DFT results

| Crystal | Space group | Functional | Result |
|---|---|---|---|
| MgSb₂O₄ | #135 | hybrid DFT (HSE06) | calculated smallest valence-to-conduction band separation at the same k-point 3.42 eV |
| lead(II) molybdate | #141 | hybrid DFT (HSE06) | calculated smallest valence-to-conduction band separation at the same k-point 3.97 eV |
| PtBa₂S₃ | #71 | hybrid DFT (HSE06) | calculated smallest valence-to-conduction band separation at the same k-point 0.46 eV |
| Li₁₂NaKS₇ | #107 | hybrid DFT (HSE06) | calculated smallest valence-to-conduction band separation at the same k-point 4.05 eV |
| Ge₂Sb₂Se₃S₂ | #8 | hybrid DFT (HSE06) | calculated smallest valence-to-conduction band separation at the same k-point 0.35 eV; calculated electronic band gap Eg with SOC included 0.28 eV |
| BaSrCu4O4 | I-4m2 | hybrid DFT (HSE06) | calculated smallest valence-to-conduction band separation at the same k-point 2.94 eV |
| BeLa₂BaO₅ | #140 | DFT (PBEsol) | calculated smallest valence-to-conduction band separation at the same k-point 3.55 eV |
| BiMg₂BaSb | #63 | hybrid DFT (HSE06) | calculated smallest valence-to-conduction band separation at the same k-point 0.98 eV |